HSE06 predicts that MnAl in Pm-3m, #221 (ε_biax = +0.8% in the (001) plane) (remark: doubtful) has a volume per atom of 15.0 Å^3/atom.